Computed values

According to r2SCAN, Cu on an interfacial Si site (coincidence interface, Si-terminated CoSi2(111) / Ta-terminated WC-type TaN(0001)) (solute replacing Si, d = 1.2 Å from the interface plane, solute density 1/0.86 nm⁻², coincidence cell 7:12, twist 10.9°, ε(TaN) = -2.2%, -2.2%) (remark: not checked against measurements; an idealized interface, with no sites tried inside the TaN) has a segregation energy from a substitutional site in bulk CoSi2 (negative if bound) of -0.70 eV.
At the r2SCAN level, Si-site Sb at the Σ11 symmetric tilt grain boundary with (113) boundary plane and [1-10] tilt axis in fluorite CoSi2 (substitutional at the most compressed Si site, one solute per 0.94 nm²) (remark: not checked against measurements) shows a segregation energy from a substitutional site in bulk CoSi2 (negative if bound) of 1.05 eV.